Calculated properties

crystal, symmetry, theory, remark, result
Ta2Zr3, Fmmm, DFT (PBEsol), -, cell volume per atom 20.1 Å³/atom
beta-Al2TiO5, Cmcm, DFT (r2SCAN), -, cell volume per atom 10.1 Å³/atom
B4PAsSb2, Pmm2, PBEsol+D4+SOC, -, ΔEf 0.15 eV atom⁻¹
Mg3RhGa2, Immm, MACE-MPA-0 (machine-learned potential), doubtful: it relaxed to a cell whose proportions differ from the given one's by over 8%, cell volume per atom 18.3 Å³/atom